{"compound": "[Co(C6H5O)(H2O)5]⁺ cation in water", "system": "octahedral, quartet, ligand bound by 1 phenolic O; ligand, in any protonation state: phenolate", "method": "ωB97M-V/SMD//B3LYP-D4 with no outer waters", "E(HOMO) [eV]": -8.035, "orbital energy of the possibly diffuse LUMO [eV]": 0.497, "implicit-solvent free energy of solvation [kJ/mol]": -321.8, "μ about the COM [D]": 11.93}
{"compound": "Cl_O defect in a-In-Ga-O (In/Ga = 1/5)", "system": "O site with initial bond lengths O–Ga 1.91, 2.06, 2.07 Å and O–In 2.33 Å, Fermi level at the CBM, chemical potentials from ½Cl2 and ½O2", "method": "r²SCAN", "remark": "a learned potential made the glass; not checked against measurements; one site in one model; in a larger cell the conduction band may take its electrons; includes a lasting rearrangement of the glass", "E^f (q = -1) [eV]": 3.82}
{"compound": "thermal ALD of CuAl2 on Al-terminated θ-CuAl2(001) from [CuCl]3, then Al(CH3CH(CH2)CH3)3", "system": "doses: 10 Pa for 2 s then 100 Pa for 10 s, with 5 s purges", "method": "a mean-field microkinetic model on optB88-vdW//rev-vdW-DF2 (worse than guessing on published processes)", "remark": "this model missed its lab check; growth from the precursor alone may be false; saturation is unsure, as dense layers rebuild the surface; unlimited, CVD-like growth from an endless supply of gas, off the film's composition; the amount may depend on the film's assumed reach; the co-reactant alone keeps depositing its own metal; the outcome rests on a by-product's vapour pressure, which is very unsure", "net areal density of Al atoms added per cycle at 100 °C [atoms/nm²]": 1700, "net areal density of Cu atoms added per cycle at 100 °C [atoms/nm²]": 88}
{"compound": "clean (0001) surface of ruthenium", "system": "reaction MoO2Cl2 → MoOCl2* + O* at a full inhibitor layer of ethanol (bound by EtOH → C2H5O* + ½ H2; 5.7 per nm²), less one molecule per cell,, 1.57 nm² surface unit cell, gas-phase pressure of 10 Pa", "method": "transition-state theory on optB88-vdW//r2SCAN+rVV10", "remark": "not checked against measurements; from a constrained structure, not a true saddle; its electronic state is in doubt; the adsorbed precursor is ionized, so this holds only at about one per cell; the inhibitors move aside, over an unknown barrier; the rate leaves out the wait in a deeper state, so may be far too fast; the top may be a constrained point on the way into the layer; with estimated vibrations", "log10 of the site-normalized net reaction rate in s⁻¹ at 250 °C, with competing channels neglected": 4.2, "log10 of the site-normalized net reaction rate in s⁻¹ at 400 °C, with competing channels neglected": 3.7, "log10 of the site-normalized net reaction rate in s⁻¹ at 550 °C, with competing channels neglected": 0.9}
{"compound": "polar orthorhombic (Pca21) Hf0.5Zr0.5O2 with V on 6.25% of the cation sites and N on 3.12% of the anion sites", "system": "stress-free, one quasi-random Hf15Zr15V2O62N2 cell, single domain, axis 1 the long one and 3 along the polarization as counted from fluorite", "method": "r²SCAN", "remark": "not checked against measurements", "e31 piezoelectric coefficient [C/m²]": -2.82, "e32 piezoelectric coefficient [C/m²]": -1.93, "e15 piezoelectric coefficient [C/m²]": -0.54, "e24 piezoelectric coefficient [C/m²]": 0.63}
{"compound": "substitutional vanadium (V_W) in free-standing ML 2H-WSe2 at 2% tensile biaxial strain", "method": "dielectric-dependent range-separated hybrid r2SCAN", "most stable charge state for EF at midgap [e]": -1, "most positive stable charge state [e]": 1, "most negative stable charge state [e]": -1}
{"compound": "interstitial H in amorphous In-Ga-Zn oxide (In:Ga:Zn = 2:1:2)", "system": "charge 0, with H bonded to Zn at 1.74 Å, Zn at 1.95 Å, and 2.37 Å from the nearest O", "method": "r²SCAN", "remark": "a learned potential made the glass", "Bader charge on H [e]": -0.21}
{"compound": "wurtzite ZnO with Mg on 50% of the cation sites", "system": "(0001) film at -2% biaxial strain, one quasi-random Zn24Mg24O48 cell", "method": "r²SCAN", "remark": "the same calculation in HSE06 missed its lab check", "computed band gap (counting any defect levels) [eV]": 2.47}
{"compound": "gas-phase dissociative electron attachment e⁻ + ZrMeCl2 → ZrMeCl + Cl⁻", "method": "ωB97M-V//ωB97X-D3(BJ)", "remark": "not checked against measurements; a ground state's spin is unsure", "thermodynamic threshold (T = 0 K) [eV]": 1.82}
{"compound": "amorphous InGaZnO4 with a low mass density of 4.75 g cm⁻³", "system": "Ga atom (bonded to 4 O; 3.88 Å from the defect) at an O vacancy (charge 0; the missing O was bonded to 2 In and 1 Ga; nearest metals Ga at 1.4 Å, In at 1.7 Å, In at 2.3 Å, Ga at 3.3 Å and Zn at 3.8 Å)", "method": "HSE06 on r2SCAN geometries", "remark": "such values missed their lab check; a learned potential made the glass; the sign means little, as η is near 1", "⁷¹Ga quadrupolar coupling constant C_Q [MHz]": 23.3}
{"compound": "the reaction SiCl2F2* → SiClF2* + Cl* on Si-terminated C54-TiSi2(111)", "method": "optB88-vdW//rev-vdW-DF2", "remark": "not checked against measurements", "ΔrE for separately adsorbed species [eV]": -0.47}
{"compound": "a-HfO2 (6.7 OH/nm²)", "system": "(cyclopentadienyl)trimethoxohafnium adsorbed on a full inhibitor layer of bis(dimethylamino)dimethylsilane (bound by SiMe2(NMe2)2 + H* → SiC4H12N* + C2H7N; 1.7 per nm²), slab cell with a surface area of 1.19 nm²", "method": "ωB97M-V//r2SCAN+rVV10", "remark": "not checked against measurements; one patch of a glass that a learned potential made", "adsorption energy of the intact molecule, negative when bound [eV]": -0.95}
{"compound": "the reaction CH3NCCH2* → CH3N* + CH2C* on Al/Ni-terminated NiAl(110)", "method": "rev-vdW-DF2", "stretched C-N bond length in the TS geometry (bond breaking) [Å]": 1.86, "ν_imag of the transition state (magnitude, slab frozen) [cm⁻¹]": 459, "Bader charge on the adsorbate in the transition state (net) [e]": -1.91, "zero-point energy correction to the forward activation energy [eV]": -0.08}
{"compound": "cleavage of chlorine from surface-bound SiHCl3, with SiHCl2 and Cl both staying adsorbed, on tetragonal MoSi2(112) terminated by silicon", "method": "harmonic transition-state theory on r2SCAN+rVV10//rev-vdW-DF2", "remark": "the same calculation in rev-vdW-DF2 missed its lab check on barriers", "log10(kf/s⁻¹) at 200 °C": 5.3, "log10(kf/s⁻¹) at 300 °C": 6.5, "log10(kf/s⁻¹) at 400 °C": 7.4, "log10 of the backward rate constant in site⁻¹ s⁻¹ at 300 °C and unit coverages": -5.6, "log10 of the probability of reaction per surface impingement from the gas at 300 °C": -6.2}
{"compound": "diamond-cubic Ge", "system": "point defect O_Ge, defect charge -2, off-center O resembling an interstitial next to a vacancy, scattering by free carriers excluded, 1e20 defects per cm³, at 300 K within the RTA", "method": "HSE06 (partly with r2SCAN force constants) + T-matrix and Boltzmann transport", "remark": "the same calculation in r2SCAN missed its lab check on dopants that give free carriers; rough, as its electronic state depends on the k-points; rough, as an atom is too loosely held to be harmonic; rough, as it relaxed to another structure than r2SCAN's; that move may be an artifact of one k-point", "frequency below which phonons contribute 50% of κL [THz]": 0.81, "phonon MFP Λ at κ_cum/κL = 50% [nm]": 920}
{"compound": "product complex in the InF2 + CH3F abstraction channel of the gas-phase InF3 + CH3 reaction", "system": "doublet state", "method": "r2SCAN-D4//ωB97X-D3(BJ)", "remark": "not checked against measurements", "enthalpy change from the free reactants at 298 K [kJ/mol]": -77.3}
{"compound": "amorphous SiO2 with a surface Si-CH3 density of 4.1 nm⁻²", "system": "C atom (in C4H10Al; bonded to 2 H, C and Al; one of 2 alike) of reacted AlEt3 (split into C4H10Al (on O) and C2H5 (on Si)), adsorption density 0.69 nm⁻²", "method": "HSE06 ΔSCF on r2SCAN+rVV10 geometries", "remark": "its lab check passed, but had no case like this; one small patch, and a learned potential made the glass; other products may be lower", "C 1s binding energy (referenced to the vacuum level of the adsorbate-free surface, calibrated to one measured line) [eV]": 289.17}
{"compound": "Cl⁻ + GeHCl⁺ ion-pair channel of gas-phase GeHCl2 under electron impact", "method": "r2SCAN-D4//ωB97X-D3(BJ)", "remark": "not checked against measurements", "thermodynamic threshold (T = 0 K) [eV]": 8.48}
{"compound": "gas-phase ion-pair formation e⁻ + 4-ClC6H4NH2 → C6H6N⁺ (SMILES Nc1cc[c]cc1) + Cl⁻ + e⁻", "system": "parent molecule: 4-chloroaniline", "method": "r2SCAN-D4//ωB97X-D3(BJ)", "remark": "not checked against measurements", "thermodynamic threshold (T = 0 K) [eV]": 7.96}
{"compound": "Nb(110) slab with a single Mg-for-Nb substitution at 4.6 Å depth", "method": "r2SCAN+rVV10 on rescaled rev-vdW-DF2 geometries", "remark": "the same calculation in rev-vdW-DF2 missed its lab check on pure metals", "substitution energy E_sub (Mg on the Nb site, elemental solid reference states) [eV]": 0.83}
{"compound": "an isolated pair of neutral Ti and Pb atoms", "system": "lowest electronic state found, classical scattering by the repulsive part of the potential, by centre-of-mass energy", "method": "scalar-relativistic LDA", "remark": "not checked against measurements", "momentum-transfer cross section at 100 eV [Å²]": 4.86, "momentum-transfer cross section at 300 eV [Å²]": 3.00, "momentum-transfer cross section at 1000 eV [Å²]": 1.63, "momentum-transfer cross section at 3000 eV [Å²]": 0.866}
{"compound": "amorphous In-Ga-Zn-O (In:Ga:Zn = 2:2:1)", "system": "O atom (neighbours Ga at 1.84 Å (which has 4 O), In at 2.17 Å (6 O), In at 2.22 Å (6 O)), quenched sample no. 3, free of defects, convolved with a 1 eV broadening function, energies calibrated on the observed peak of ZnO", "method": "LAK with a full core hole on r2SCAN geometries", "remark": "not checked against measurements; a learned potential made the glass", "peak absorption cross section at the oxygen K edge (1st peak out of 2) [Mb]": 1.13, "σ_peak (O K-edge, 2nd of 2 peaks) [Mb]": 0.83}
{"compound": "MnP-type RhSi(010) roughened by a half-monolayer strip of its own atoms between two straight steps", "system": "step spacing ≈ 12.8 Å, surface cell area 142 Å²", "method": "PBEsol + Boltzmann transport", "remark": "the same calculation in r2SCAN missed its lab check on pure metals", "fraction of drift momentum lost in surface scattering, 1 - p (0 if specular)": 0.854, "current-direction-averaged slope of film resistivity versus inverse thickness per surface, thick-film limit [μΩ cm nm]": 163.71, "size-effect resistivity increase × thickness for one surface (thick film, J ∥ [100], J ∥ steps) [μΩ cm nm]": 277.17, "product of film thickness and extra resistivity from each surface of a thick film, in the [001] direction across the step edges [μΩ cm nm]": 49.78}
{"compound": "perovskite CaTiO3 supercell of 8 formula units with 1 Ti replaced by Al and another 1 by Nb", "system": "lowest-energy config. found, stress = 0, SG P-1, pseudocubic a ≤ b ≤ c", "method": "GGA-PBEsol", "remark": "the same calculation in r2SCAN+rVV10 missed its lab check", "a-axis soft-mode frequency [cm⁻¹]": 51, "b-axis soft-mode frequency [cm⁻¹]": 60, "frequency of the soft mode polarized along c [cm⁻¹]": 51, "relative contribution of the soft mode to the lattice dielectric constant along a": 0.26, "proportion of the ionic dielectric response along b arising from the soft phonon": 0.62, "soft-mode fraction of the ionic dielectric constant along c": 0.72}
{"compound": "cyclo[CCCHCHCCCHCH] adsorbed on Al/Ir-terminated IrAl(110)", "method": "rev-vdW-DF2", "shortest adsorbate-to-substrate C–Ir bond distance [Å]": 2.08, "shortest adsorbate-to-substrate C–Al bond distance [Å]": 2.26, "longest C-C bond length in the adsorbate [Å]": 1.50}
{"compound": "gas-phase DEA reaction CF3CO + e⁻ → CF3C + O⁻", "system": "parent molecule: trifluoroacetyl radical", "method": "r2SCAN-D4//ωB97X-D3(BJ)", "remark": "not checked against measurements", "thermodynamic threshold (T = 0 K) [eV]": 6.71}
{"compound": "gaseous RhMeCl⁺", "system": "triplet, cation of: chloro(methyl)rhodium", "method": "ωB97X-D3(BJ)", "Hirshfeld atomic charge of Rh [e]": 0.80, "net Hirshfeld charge on the Me ligand [e]": 0.19, "Hirshfeld atomic charge of Cl [e]": 0.01, "Hirshfeld ρs(Rh)": 1.67, "spin population on the CH₃ ligand from Hirshfeld analysis": -0.01, "Hirshfeld ρs(Cl)": 0.33}
{"compound": "reaction Ti(N(CH3)2)3(Cp)* → Ti(N(CH3)2)2(Cp)* + N(CH3)2* on N/Ti-terminated TiN(100)", "method": "harmonic transition-state theory on RPBE//rev-vdW-DF2", "log10 of the backward rate constant in site⁻¹ s⁻¹ at 300 °C and unit coverages": -10.9, "log10 of the probability of reaction per surface impingement from the gas at 300 °C": -35.6}
{"compound": "an isolated pair of neutral Cl and V atoms", "system": "lowest electronic state found, head-on collision, by centre-of-mass energy", "method": "scalar-relativistic ωB97M-V", "remark": "not checked against measurements", "minimum interatomic separation R_min in a collision at 1 eV [Å]": 1.627, "minimum interatomic separation R_min in a collision at 3 eV [Å]": 1.559, "minimum interatomic separation R_min in a collision at 10 eV [Å]": 1.407, "minimum interatomic separation R_min in a collision at 30 eV [Å]": 1.196, "minimum interatomic separation R_min in a collision at 100 eV [Å]": 0.922, "minimum interatomic separation R_min in a collision at 300 eV [Å]": 0.703}
{"compound": "Fd-3m Ge_(1−x)As_x with x = 0.463% (2.0×10²⁰ substitutional As atoms per cm³)", "system": "neutral dopants arranged periodically, fixed undoped r2SCAN cell, without spin-orbit interaction, Ec evaluated at L", "method": "r²SCAN", "remark": "not checked against measurements", "doping-induced shift of the lowest level of the split conduction band edge [eV]": -0.100, "spectral weight carried by the lowest level arising from the conduction-band-edge splitting [%]": 23, "E(2nd-lowest split CBM level, doped) − E_CBM(undoped) [eV]": -0.016, "Bloch spectral weight of the next-to-lowest level of the split CB edge [%]": 75}
{"compound": "reactant complex of the gas-phase reaction Mo(cyclo[CH2CHCHCHCHCHCH])(CO)2 + HOSiH2OSiH2OH → MoH(cyclo[CH2CHCHCHCHCHCH])(OSiH2OSiH2OH)(CO)2", "system": "singlet; second reactant: a molecular model of a pair of neighbouring silanols; surface modeled: silica", "method": "ωB97M-V//ωB97X-D3(BJ)", "remark": "not checked against measurements", "enthalpy change from the free reactants at 298 K [kJ/mol]": -115.7}
{"compound": "perovskite BaTiO3 with 7 Ca for Ba in 8 formula units", "system": "one quasi-random cell, stress-free, space group Pm, pseudocubic axes a ≤ b ≤ c, single domain at 0 K and fixed strain", "method": "LDA", "remark": "the same calculation in r2SCAN+rVV10 missed its lab check; the cell is polar, so this may be a frozen ferroelectric's response", "average total (electronic + ionic) dielectric constant": 96.5, "static κ along the a axis": 167, "total (electronic + ionic) dielectric constant along b": 56.8, "c-axis static dielectric constant": 65.8}